Calculated properties

Calculations on initially bare Ir(111), after adsorbing 1.3 Cl per nm² (0.76 nm² cell) with r2SCAN+rVV10 (remark: from a provisional projection) yield a pre-modification mean ICOHP of the Ir-Ir back bonds that survive, at surface Ir that becomes bonded to 1 added Cl of -1.53 eV and an average back-bond ICOHP to Ir after surface modification (unbroken bonds, surface Ir with 1 added Cl) of -1.44 eV.